DFT results

| Compound | Space group | Case | Theory | Remark | Result |
|---|---|---|---|---|---|
| monoclinic zirconia | - | N_O, charge-state-specific ground-state geometry | r2SCAN meta-GGA | the supercell may bias an open shell's anisotropy; not checked against measurements | dE_f/dε_∥ ((001) biaxial strain, tension positive, charge state +2, EF = E_VBM) -17 meV/%; formation energy strain slope, uniaxial tension ∥ [100], q = +2, EF − E_VBM = 0 11 meV/% |
| alpha-Al2O3 | R-3c | N on O's site, in its lowest form at each charge | DD-r2SCAN | the supercell may bias an open shell's anisotropy; not checked against measurements | formation energy sensitivity to equibiaxial tensile strain in the (001) plane for the defect with charge 0, ∂E_form/∂ε -65 meV/%; dE_f/dε for uniaxial stress ∥ [100] (ε > 0 in tension, q = 0, min. over orientations) -46 meV/%; dE_f/dε for uniaxial stress ∥ [100] (ε > 0 in tension, q = 0, max. over orientations) -11 meV/% |
| α-quartz SiO2 | P3221 | Hg on Si's site, in its lowest form at each charge | r2SCAN meta-GGA | the supercell may bias an open shell's anisotropy; not checked against measurements | dE_f/dε_∥ ((001) biaxial strain, tension positive, charge state -1, EF = E_VBM) -123 meV/%; minimum ∂E_form/∂ε over orientations, uniaxial tension along [100] with lateral relaxation, charge state -1, Fermi level at Ev -64 meV/%; maximum strain derivative of the defect formation energy over orientations, uniaxial tension along [100], charge state -1, Fermi level at the VBM -26 meV/% |
| β-Si3N4 | P63/m | B on Si's site next to C on N's site, in its lowest form at each charge | HSE06 hybrid DFT | the supercell may bias an open shell's anisotropy; not checked against measurements | dE_f/dε_∥ ((001) biaxial strain, tension positive, charge state +1, EF = E_VBM) -205 meV/%; minimum ∂E_form/∂ε over orientations, uniaxial tension along [100] with lateral relaxation, charge state +1, Fermi level at Ev -82 meV/%; maximum strain derivative of the defect formation energy over orientations, uniaxial tension along [100], charge state +1, Fermi level at the VBM -21 meV/% |
| IGZO | P2/m | Fe_Ga, cation-ordered cell, minimum-energy defect configuration for every charge state | HSE06 hybrid DFT | the supercell may bias an open shell's anisotropy; not checked against measurements | dE_f/dε_∥ ((001) biaxial strain, tension positive, charge state +1, EF = E_VBM) -2 meV/%; formation energy strain slope, uniaxial tension ∥ [100], q = +1, EF − E_VBM = 0 -15 meV/% |
| bixbyite In2O3 | Ia-3 | Ni on In's site, in its lowest form at each charge | HSE06 hybrid DFT | the supercell may bias an open shell's anisotropy; not checked against measurements | lowest (most negative or least positive) strain derivative of the formation energy among defect orientations, (001) biaxial tension, q = 0 74 meV/%; maximum dE_f/dε over defect orientations for biaxial tensile strain in the (001) plane, charge state 0 123 meV/%; dE_f/dε for uniaxial stress ∥ [110] (ε > 0 in tension, q = 0, min. over orientations) 3 meV/%; dE_f/dε for uniaxial stress ∥ [110] (ε > 0 in tension, q = 0, max. over orientations) 78 meV/% |
| monoclinic hafnium oxide | P21/c | N_O-Ti_Hf associate, charge-state-specific ground-state geometry | DD-r2SCAN | the supercell may bias an open shell's anisotropy; not checked against measurements | dE_f/dε_∥ ((001) biaxial strain, tension positive, charge state +2, EF = E_VBM) 100 meV/%; formation energy strain slope, uniaxial tension ∥ [100], q = +2, EF − E_VBM = 0 61 meV/% |
| bixbyite yttrium oxide | - | Ni_Y, charge-state-specific ground-state geometry | HSE06 hybrid DFT | the supercell may bias an open shell's anisotropy; not checked against measurements | dE_f/dε_∥ ((001) biaxial strain, tension positive, charge state -1, EF = E_VBM) 64 meV/%; minimum ∂E_form/∂ε over orientations, uniaxial tension along [110] with lateral relaxation, charge state -1, Fermi level at Ev 9 meV/%; maximum strain derivative of the defect formation energy over orientations, uniaxial tension along [110], charge state -1, Fermi level at the VBM 43 meV/% |
| MgO | Fm-3m | Tc on Mg's site, in its lowest form at each charge | r2SCAN meta-GGA | the supercell may bias an open shell's anisotropy; not checked against measurements | lowest (most negative or least positive) strain derivative of the formation energy among defect orientations, (001) biaxial tension, q = 0 -56 meV/%; maximum dE_f/dε over defect orientations for biaxial tensile strain in the (001) plane, charge state 0 -24 meV/%; dE_f/dε for uniaxial stress ∥ [110] (ε > 0 in tension, q = 0, min. over orientations) -27 meV/%; dE_f/dε for uniaxial stress ∥ [110] (ε > 0 in tension, q = 0, max. over orientations) -12 meV/% |
| sinoite (disilicon dinitride oxide) | - | Ni_Si, charge-state-specific ground-state geometry | HSE06 hybrid DFT | the supercell may bias an open shell's anisotropy; not checked against measurements | dE_f/dε_∥ ((001) biaxial strain, tension positive, charge state -1, EF = E_VBM) -151 meV/%; formation energy strain slope, uniaxial tension ∥ [100], q = -1, EF − E_VBM = 0 -86 meV/% |
| hexagonal lanthanum oxide | P-3m1 | Mn_La, charge-state-specific ground-state geometry | DD-r2SCAN | the supercell may bias an open shell's anisotropy; not checked against measurements | dE_f/dε_∥ ((001) biaxial strain, tension positive, charge state -1, EF = E_VBM) 82 meV/%; minimum ∂E_form/∂ε over orientations, uniaxial tension along [100] with lateral relaxation, charge state -1, Fermi level at Ev 16 meV/%; maximum strain derivative of the defect formation energy over orientations, uniaxial tension along [100], charge state -1, Fermi level at the VBM 16 meV/% |
| α-quartz GeO2 | P3121 | vacancy of Ge next to interstitial H, in its lowest form at each charge | HSE06 hybrid DFT | the supercell may bias an open shell's anisotropy; not checked against measurements | formation energy sensitivity to equibiaxial tensile strain in the (001) plane for the defect with charge 0, ∂E_form/∂ε 85 meV/%; dE_f/dε for uniaxial stress ∥ [100] (ε > 0 in tension, q = 0, min. over orientations) -14 meV/%; dE_f/dε for uniaxial stress ∥ [100] (ε > 0 in tension, q = 0, max. over orientations) 122 meV/% |
| β-gallium oxide | - | Rh_Ga, charge-state-specific ground-state geometry | DD-r2SCAN | the supercell may bias an open shell's anisotropy; not checked against measurements | dE_f/dε_∥ ((001) biaxial strain, tension positive, charge state +1, EF = E_VBM) -15 meV/%; formation energy strain slope, uniaxial tension ∥ [100], q = +1, EF − E_VBM = 0 10 meV/% |